First-principles data

crystal & symmetry & system & method & remark & result \\
\hline
Ag$_2$Zn$_3$F$_8$ & C2/m & Ga-on-Zn substitution (Ga$_{\mathrm{Zn}}$) & a hydrogen-like model (on r²SCAN's band mass) & a hydrogen-like estimate & distance of the deepest charge transition level from the closer band edge, calculated with HSE06 0.12 eV; impurity donor depth below the bottom of the conduction band with the HSE06 hybrid functional 0.12 eV \\
Mg6Se5S & C2/m & La on Mg's site & a hydrogen-like model (on r²SCAN's band mass) & a hydrogen-like estimate & distance of the deepest charge transition level from the closer band edge, calculated with HSE06 0.01 eV; La donor level below the conduction band minimum (HSE06) 0.01 eV \\
Zr$_5$Ti$_7$O$_{24}$ & Pc & F-on-O substitution (F$_{\mathrm{O}}$) & the study of a defect in HSE06 (with r²SCAN's lattice and size correction) & - & distance of the deepest charge transition level from the closer band edge, calculated with HSE06 0.75 eV; impurity donor depth below the bottom of the conduction band with the HSE06 hybrid functional 0.75 eV \\
Cd2ZnTe2Se & Cmc21 & Cl on Te's site & a hydrogen-like model (on r²SCAN's band mass) & a hydrogen-like estimate & distance of the deepest charge transition level from the closer band edge, calculated with HSE06 0.01 eV; Cl donor level below the conduction band minimum (HSE06) 0.01 eV \\
ZrMo$_2$O$_8$ & C2/m & Hf interstitial (Hf$_{\mathrm{i}}$) & the study of a defect in HSE06 (with r²SCAN+rVV10's lattice and size correction) & - & distance of the deepest charge transition level from the closer band edge, calculated with HSE06 1.49 eV \\
LN-type ZnSnO$_3$ & - & F-on-O substitution (F$_{\mathrm{O}}$) & a hydrogen-like model (on r²SCAN+rVV10's band mass) & a hydrogen-like estimate & distance of the deepest charge transition level from the closer band edge, calculated with HSE06 0.01 eV; impurity donor depth below the bottom of the conduction band with the HSE06 hybrid functional 0.01 eV \\
ordered In$_{0.5}$Ga$_{0.5}$As$_{0.5}$P$_{0.5}$ & R3m & Cl-on-As substitution (Cl$_{\mathrm{As}}$) & a hydrogen-like model (on r²SCAN+rVV10's band mass) & a hydrogen-like estimate & distance of the deepest charge transition level from the closer band edge, calculated with HSE06 0.03 eV \\
wurtzite ZnO & - & In-on-Zn substitution (In$_{\mathrm{Zn}}$) & a hydrogen-like model (on r²SCAN's band mass) & a hydrogen-like estimate & distance of the deepest charge transition level from the closer band edge, calculated with HSE06 0.03 eV; In donor level below the conduction band minimum (HSE06) 0.03 eV \\